Computed values

crystal  space group  theory  length of lattice vector a [Å]  b [Å]  lattice constant c [Å]  volumetric mass density [g/cm3]  average nearest-neighbor distance [Å]  conventional unit cell angle β [deg]
ZrPtSe2Te2  Cm, monoclinic  r2SCAN+D3(BJ)  14.04  3.845  6.457  7.452  2.617  116.6